Simulation summary

GeSi2O6 (C2), ε_biax = +1.5% in the (100) plane, all other strains zero by LDA => average electron effective mass 0.56 mₑ
MoSe2 (molybdenum(IV) selenide), free-standing 2D crystal by GFN1-xTB (tight binding) => average electron effective mass 0.59 mₑ